At the PBEsol on HSE06 geometries level, the C_Si-Au_Si associate in c-Si (charge -1, spin 1, about C3v symmetry, nucleus: Si with 4 Si at 2.36 Å, 6.22 Å from the atom with the most spin, mean of 3 alike) shows a spin density integrated over the atom's Voronoi cell of 0.018 electrons.